First-principles data

crystal  case  functional  result
Al(CH3)Cp adsorbed on Al/Sc-terminated Al3Sc(111)  -  rev-vdW-DF2  shortest bond from adsorbate Al to surface Al 2.59 Å; nearest-neighbour Al_ads–Sc_surf distance 2.84 Å; nearest-neighbour C_ads–Sc_surf distance 2.74 Å; longest aluminum-carbon bond length in the adsorbate 2.53 Å; maximum C-C bond length within the adsorbate 1.47 Å
Al(C2H5)(acac) adsorbed on Al-terminated θ-CuAl2(001)  acac: acetylacetonate  rev-vdW-DF2  shortest bond from adsorbate Al to surface Al 2.67 Å; nearest-neighbour O_ads–Al_surf distance 1.86 Å; nearest-neighbour C_ads–Al_surf distance 2.17 Å; d(Al–C) in the adsorbate 1.96 Å; maximum C-C bond length within the adsorbate 1.54 Å; longest aluminum-oxygen bond length in the adsorbate 1.86 Å